First-principles data

## Ag3Cd2BiO6 (C2/m), H substituting for O (site 2 of 2), 1 in 18
HSE results
remark: doubtful: the average over energy may be far from the value at the Fermi level itself, and can even change the other way
density of states within about 0.4 eV of the Fermi level: 0.074 states/eV per atom

## Zr4NbNi5Sn5 (R3m), Al substituting for Sn (site 5 of 5), 1 in 15
r²SCAN results
density of states within about 0.4 eV of the Fermi level: 0.247 states/eV per atom

## Pd3S (Cmcm)
HSEsol results
density of states within about 0.4 eV of the Fermi level: 0.284 states/eV per atom

## La2Pd3Zn4Al (P-4m2), neutral vacancy on the Pd sublattice (5-fold site), 30-atom cell
vdW-DF3-opt2 results
density of states within about 0.4 eV of the Fermi level: 0.565 states/eV per atom

## Ti3Pd5 (P4/mmm)
r2SCAN-L results
density of states within about 0.4 eV of the Fermi level: 0.773 states/eV per atom

## TaW7 (P-4m2)
SOGGA11 results
density of states within about 0.4 eV of the Fermi level: 0.516 states/eV per atom

## Fe6CoPt (Pmmm)
GGA-PBEsol results
density of states within about 0.4 eV of the Fermi level: 0.788 states/eV per atom
spin polarisation near the Fermi level: -35.75 %
largest spin moment on one atom: 2.778 μB

## SrZn2AlSi (I4mm), neutral vacancy on the Al sublattice, 25-atom cell
LDA results
density of states within about 0.4 eV of the Fermi level: 0.312 states/eV per atom

## Ru2Ni3PtAl6 (P4/mmm)
r2SCAN+SOC results
density of states within about 0.4 eV of the Fermi level: 0.363 states/eV per atom

## TiNbMo2 (F-43m), neutral antisite Ti on the Mo sublattice (next to 4 Mo and 4 Ti), 32-atom cell
r2SCAN+SOC results
density of states within about 0.4 eV of the Fermi level: 1.143 states/eV per atom

## Sc8BiSbTe6 (Fmm2)
r²SCAN results
density of states within about 0.4 eV of the Fermi level: 0.602 states/eV per atom
energy of mixing from Sc4SbTe3 and Sc4BiTe3 in the Pmm2 structure: -0.299 meV/atom

## Hf2FePdCu2Al2 (Pmm2), neutral Hf vacancy, 32-atom cell
r²SCAN results
density of states within about 0.4 eV of the Fermi level: 0.492 states/eV per atom
net spin moment of the cell: 0.000 μB
largest spin moment on one atom: 2.402 μB